Calculated properties

Tl5PaS6 (space group C2/m) was studied in r2SCAN+rVV10, where its states at the Fermi level per eV per atom of its element (Tl 6s) equals 0.50, its states at the Fermi level per eV per atom of its element (Tl 6p) equals 0.074, its states at the Fermi level per eV per atom of its element (Pa 6d) equals 0.75, its states at the Fermi level per eV per atom of its element (Pa 5f) equals 0.48 and its states at the Fermi level per eV per atom of its element (S 3p) equals 0.43.
YScCu2As4 (space group P4mm) was studied in r²SCAN, where its states at the Fermi level per eV per atom of its element (Y 4d) equals 0.15, its states at the Fermi level per eV per atom of its element (Sc 3d) equals 0.20, its states at the Fermi level per eV per atom of its element (Cu 3d) equals 0.10, its states at the Fermi level per eV per atom of its element (As 4s) equals 0.022 and its states at the Fermi level per eV per atom of its element (As 4p) equals 0.24.
ScAgAl2 (space group P4/mmm) was studied in r²SCAN, where its states at the Fermi level per eV per atom of its element (Sc 3d) equals 0.80, its states at the Fermi level per eV per atom of its element (Ag 4d) equals 0.095 and its states at the Fermi level per eV per atom of its element (Al 3p) equals 0.28.
Eu (space group Cmme) was studied in r²SCAN, where its states at the Fermi level per eV per atom of its element (Eu 5d) equals 0.46 and its states at the Fermi level per eV per atom of its element (Eu 4f) equals 0.10.
Within r²SCAN, PuRh3 (space group Pm-3m) is found to have a states at the Fermi level per eV per atom of its element (Pu 6d) of 0.35, a states at the Fermi level per eV per atom of its element (Pu 5f) of 0.36 and a states at the Fermi level per eV per atom of its element (Rh 4d) of 0.74.
Within r²SCAN, Co3Ni12Ga (space group P4/mmm) is found to have a states at the Fermi level per eV per atom of its element (Co 3d) of 1.30, a states at the Fermi level per eV per atom of its element (Ni 3d) of 0.74, a states at the Fermi level per eV per atom of its element (Ga 4s) of 0.055 and a states at the Fermi level per eV per atom of its element (Ga 4p) of 0.17.
Y3Sc2 (space group R-3m) was studied in r²SCAN, where its states at the Fermi level per eV per atom of its element (Y 4d) equals 0.93 and its states at the Fermi level per eV per atom of its element (Sc 3d) equals 0.99.
Within r2SCAN+rVV10, Y4GaGeTe2 (space group P2/m) is found to have a states at the Fermi level per eV per atom of its element (Y 4d) of 0.57, a states at the Fermi level per eV per atom of its element (Ga 4s) of 0.002, a states at the Fermi level per eV per atom of its element (Ga 4p) of 1.08, a states at the Fermi level per eV per atom of its element (Ge 4s) of 0.002, a states at the Fermi level per eV per atom of its element (Ge 4p) of 0.47 and a states at the Fermi level per eV per atom of its element (Te 5s) of 0.005.
Within r²SCAN, NiRuIrPt (space group P4mm) is found to have a states at the Fermi level per eV per atom of its element (Ni 3d) of 1.28, a states at the Fermi level per eV per atom of its element (Ru 4d) of 0.93, a states at the Fermi level per eV per atom of its element (Ir 5d) of 0.65 and a states at the Fermi level per eV per atom of its element (Pt 5d) of 0.55.
Within r²SCAN, ScTi5N4 (space group C2/m) is found to have a states at the Fermi level per eV per atom of its element (Sc 3d) of 0.18, a states at the Fermi level per eV per atom of its element (Ti 3d) of 0.69 and a states at the Fermi level per eV per atom of its element (N 2p) of 0.055.
Y3Ni2Ge4 (space group C2/m) was studied in r²SCAN, where its states at the Fermi level per eV per atom of its element (Y 4d) equals 0.54, its states at the Fermi level per eV per atom of its element (Ni 3d) equals 0.60, its states at the Fermi level per eV per atom of its element (Ge 4s) equals 0.017 and its states at the Fermi level per eV per atom of its element (Ge 4p) equals 0.22.
Within r²SCAN, Zr6Sn2Si (space group P-62m) is found to have a states at the Fermi level per eV per atom of its element (Zr 4d) of 0.49, a states at the Fermi level per eV per atom of its element (Sn 5s) of 0.004, a states at the Fermi level per eV per atom of its element (Sn 5p) of 0.10 and a states at the Fermi level per eV per atom of its element (Si 3p) of 0.024.
Within r²SCAN, CeAl (space group Cmcm) is found to have a states at the Fermi level per eV per atom of its element (Ce 5d) of 0.55, a states at the Fermi level per eV per atom of its element (Ce 4f) of 0.87 and a states at the Fermi level per eV per atom of its element (Al 3p) of 0.21.
Zr2CuAg (space group Pmma) was studied in r²SCAN, where its states at the Fermi level per eV per atom of its element (Zr 4d) equals 0.76, its states at the Fermi level per eV per atom of its element (Cu 3d) equals 0.058 and its states at the Fermi level per eV per atom of its element (Ag 4d) equals 0.037.
Gd2IrAl4Ge2 (space group I4/mmm) was studied in r²SCAN, where its states at the Fermi level per eV per atom of its element (Gd 5d) equals 0.45, its states at the Fermi level per eV per atom of its element (Gd 4f) equals 0.032, its states at the Fermi level per eV per atom of its element (Ir 5d) equals 0.13, its states at the Fermi level per eV per atom of its element (Al 3p) equals 0.095, its states at the Fermi level per eV per atom of its element (Ge 4s) equals 0.007 and its states at the Fermi level per eV per atom of its element (Ge 4p) equals 0.14.
ScCl (space group R-3m) was studied in r2SCAN+rVV10, where its states at the Fermi level per eV per atom of its element (Sc 3d) equals 0.92 and its states at the Fermi level per eV per atom of its element (Cl 3p) equals 0.058.
Within r²SCAN, V4Si2N (space group Pbam) is found to have a states at the Fermi level per eV per atom of its element (V 3d) of 0.91, a states at the Fermi level per eV per atom of its element (Si 3p) of 0.11 and a states at the Fermi level per eV per atom of its element (N 2p) of 0.046.
Within r²SCAN, Sr2Ag3Ga4Al (space group P-4m2) is found to have a states at the Fermi level per eV per atom of its element (Sr 4d) of 0.46, a states at the Fermi level per eV per atom of its element (Ag 4d) of 0.077, a states at the Fermi level per eV per atom of its element (Ga 4s) of 0.047, a states at the Fermi level per eV per atom of its element (Ga 4p) of 0.55 and a states at the Fermi level per eV per atom of its element (Al 3p) of 0.25.
RhZnAl3 (space group P21/c) was studied in r²SCAN, where its states at the Fermi level per eV per atom of its element (Rh 4d) equals 0.024, its states at the Fermi level per eV per atom of its element (Zn 3d) equals 0.001 and its states at the Fermi level per eV per atom of its element (Al 3p) equals 0.018.
Ca11Mg9Zn4 (space group Cmmm) was studied in r²SCAN, where its states at the Fermi level per eV per atom of its element (Ca 3d) equals 0.93 and its states at the Fermi level per eV per atom of its element (Zn 3d) equals 0.004.
Within r²SCAN, SrPd2In2 (space group C2/m) is found to have a states at the Fermi level per eV per atom of its element (Sr 4d) of 0.38, a states at the Fermi level per eV per atom of its element (Pd 4d) of 0.22, a states at the Fermi level per eV per atom of its element (In 5s) of 0.086 and a states at the Fermi level per eV per atom of its element (In 5p) of 0.55.
Sc8Ni2Zn (space group C2/m) was studied in r²SCAN, where its states at the Fermi level per eV per atom of its element (Sc 3d) equals 0.88, its states at the Fermi level per eV per atom of its element (Ni 3d) equals 0.25 and its states at the Fermi level per eV per atom of its element (Zn 3d) equals 0.012.
Sc3Hf3FeBi2 (space group P-62m) was studied in r²SCAN, where its states at the Fermi level per eV per atom of its element (Sc 3d) equals 0.40, its states at the Fermi level per eV per atom of its element (Hf 5d) equals 0.50, its states at the Fermi level per eV per atom of its element (Fe 3d) equals 0.27, its states at the Fermi level per eV per atom of its element (Bi 6s) equals 0.002 and its states at the Fermi level per eV per atom of its element (Bi 6p) equals 0.064.
Within r²SCAN, ordered Sc3In0.5Al1.5 (space group P21/m) is found to have a states at the Fermi level per eV per atom of its element (Sc 3d) of 0.95, a states at the Fermi level per eV per atom of its element (In 5s) of 0.014, a states at the Fermi level per eV per atom of its element (In 5p) of 0.19 and a states at the Fermi level per eV per atom of its element (Al 3p) of 0.23.